Computed values

1. (Zn, Ti)-codoped w-GaN with Zn on 25% and Ti on 25% of cation sites, zero external stress, single Ga24Zn12Ti12N48 SQS cell, concerted ferroelectric switching via layered hexagonal geometry: DFT-PBEsol (remark: not checked against measurements) switching barrier Eb 211.7 meV per formula unit, energy of the switched state referenced to the as-built state, dopants staying on the same sites 8.8 meV per formula unit, Ps along c (ΔP/2) 127.5 μC/cm2